DFT results

* Cs2PoAt6 in Fm-3m, (111) surface, 20.7 Å film: PET-MAD-S 1.6 (machine-learned potential) surface energy per unit area 0.08 J m⁻²
* YWN₃ in Pmc2₁, #26: HISS theoretical direct gap E_g,dir 3.543 eV
* ZrRuRhGa in F-43m, #216, Zr-site Ti, site fraction 1/8: MACE-MPA-0 (machine-learned potential) substitution energy -0.12 eV
* V4Fe5Ga in P4/mmm, (110) surface, 4.0 Å film: r2SCAN (remark: doubtful) net spin moment 0.33 μ_B/atom
* body-centered tetragonal gallium, (100) surface plane, 11.2 Å slab: r2SCAN (remark: doubtful) electronic density of states near the Fermi level (within about 0.2 eV) 0.443 states/eV per atom
* GdPtP, (11-20) film, about 10 Å thick, with La for the outermost Gd: PBEsol+U+D3(BJ) electronic density of states near the Fermi level (within about 0.2 eV) 0.369 states/eV per atom, spin polarization ratio near the Fermi energy -2.52 %, maximum local spin moment 7.103 μ_B
* TaSn₃S₈ in P2/m, #10, S-site Cl (site 1 of 4), site fraction 1/16: r2SCAN-L electronic density of states near the Fermi level (within about 0.4 eV) 0.304 states/eV per atom
* Ag₈Sb in I4/mmm, #139, (110) surface plane, 12.3 Å slab: PBEsol electronic density of states near the Fermi level (within about 0.2 eV) 0.332 states/eV per atom
* RbKMgSnTe₄ in I222, #23: SCAN m_h* (harmonic average over directions) 0.700 m_e
* TaNbWCo₉ in C2, #5, Nb-site vanadium, site fraction 1/4: r2SCAN lattice parameter a 5.056 Å, b-axis lattice constant 15.18 Å, unit-cell parameter c 3.576 Å, average bond length at the dopant site (12 nearest neighbors) 2.491 Å, atomic volume change ΔΩ/Ω_0 -0.812 %
* lithium azide (LiN₃) in C2/m, #12, (010) surface plane, 11.5 Å slab: HISS theoretical direct gap E_g,dir 5.676 eV
* ScIn₂N₃ in P-3m1, #164, (10-10) surface plane, 5.6 Å slab: LDA (remark: doubtful: it includes the strain energy of another functional's geometry) surface energy per unit area 2.73 J m⁻²
* Ca2Pd2Bi, (100) film, about 8 Å thick (on the ordered crystal's own axes), with Ba for the outermost Ca: r2SCAN (remark: doubtful) electronic density of states near the Fermi level (within about 0.2 eV) 0.365 states/eV per atom
* CuGa₃P₂S₂ in P-4m2, #115: r2SCAN cell volume per atom 19.4 Å^3/atom
* Ba2SnBi2 in P4/mbm, neutral Ba vacancy, 30-atom cell, from the pure elements: PET-OMAD-S (machine-learned potential) energy of formation 2.50 eV
* MgYPt2P2 in P63/mmc: r2SCAN lattice parameter a 4.019 Å, unit-cell parameter c 15.12 Å
* Pt₂Pd₂Ni₅ in C2/m, #12, (001) surface plane, 11.0 Å slab: HSE06 net spin moment 0.81 μ_B/atom
* BaMgB2O5 in C2, La substituting for Ba, 1 in 6: r2SCAN lattice parameter a 6.351 Å, b-axis lattice constant 9.171 Å, unit-cell parameter c 4.067 Å, average bond length at the dopant site (10 nearest neighbors) 2.723 Å, atomic volume change ΔΩ/Ω_0 -0.491 %
* InGaAs₂ in Pmc2₁, #26, (010) surface plane, 21.6 Å slab: HSE06 surface energy per unit area 0.53 J m⁻²
* PtNi₃Ge₄ in Pm, #6, Ni-site Cu (site 2 of 3), x_Cu = 16.7%: r2SCAN electronic density of states near the Fermi level (within about 0.4 eV) 0.323 states/eV per atom
* Pt₂PdAl in Fmmm, #69, neutral Pd antisite on the Pt site (12-fold site), supercell size: 32 atoms: r2SCAN mean radial shift ⟨Δr⟩ of the defect's first neighbours (negative if inward) 0.001 Å, largest displacement of a host atom 0.011 Å
* Y2ScInN4 in C2/m, neutral Sc vacancy (site 1 of 2), 32-atom cell: r2SCAN theoretical largest E_g near the Fermi energy 0.689 eV, theoretical HOMO-LUMO energy gap ΔE_HL 0.000 eV
* Ca₂AgIn₈ in P4/mmm, #123, neutral In vacancy (site 1 of 3), supercell size: 33 atoms: r2SCAN electronic density of states near the Fermi level (within about 0.4 eV) 0.395 states/eV per atom
* Ca₂Rh₃CuSb₄ in C222, #21: r2SCAN+SOC electronic density of states near the Fermi level (within about 0.4 eV) 0.506 states/eV per atom
* Cs₂KAu₃C₆ in C2/m, #12: r2SCAN calculated density 4.822 g cm⁻³, average distance from each atom to its closest neighbor 1.929 Å, lattice parameter a 12.16 Å, b-axis lattice constant 6.581 Å, unit-cell parameter c 8.384 Å, lattice angle β of the conventional cell 96.61 deg
* Sn₂Si₅Ge₇ in P1, #1, Ge-site P (site 2 of 7), site fraction 1/14: LDA (remark: doubtful: it includes the strain energy of another functional's geometry) substitution energy 0.18 eV
* scandium dioxide in C2/m, #12, O-site As (next to 4 Sc), site fraction 1/16: HSE06 theoretical largest E_g near the Fermi energy 1.831 eV, theoretical HOMO-LUMO energy gap ΔE_HL 1.831 eV, net spin magnetisation per cell 1 μ_B, maximum local spin moment 0.172 μ_B
* SnHf₂MoS₈ in C2/m, #12, neutral Hf vacancy, 24 atoms per supercell, pure elements as reference: r2SCAN+SOC (remark: doubtful: it includes the strain energy of another functional's geometry) energy of formation 7.19 eV
* La3Cu in P4/mmm, (110) surface, 7.7 Å film: HSE06 work function 2.72 eV
* LiCrSe₂ in R-3m, #166, (11-20) surface plane, 14.6 Å slab: r2SCAN electron affinity (EA) 4.77 eV
* CaGaI₃ in C2/m, #12, (110) surface plane, 19.4 Å slab: LAK theoretical E_g 3.38 eV
* CdInGaSiAs₄ in I-4, #82: PBEsol compression modulus 64 GPa